First-principles data

compound, symmetry, case, functional, calculated band-gap energy [eV]
Zr2TiN(010) surface, "Immm, No. 71", slab thickness = 8.1 Å, hybrid DFT (HSE06), 0.00
ordered Mg0.125Cd0.125Hg0.5Zn0.25Te, "Cm, No. 8", -, hybrid DFT (HSE06), 0.72